Formula, Space group, Functional, Remark, Highest zone-center phonon frequency [cm⁻¹]
α-SnS, -, PBEsol, doubtful: it relaxed to a cell whose proportions differ from the given one's by over 8%; without LO-TO splitting, 276
Y2AgSi, "Fm-3m, cubic", PBEsol, without LO-TO splitting, 228